Simulation summary

* hafnium titanium vanadium oxide (HfTiV₂O₈) (Pm, no. 6): DFT (LDA) (remark: doubtful: it includes the strain energy of another functional's geometry) energy of mixing from TiVO4 and HfVO4 in the Pmc21 structure -1.121 meV/atom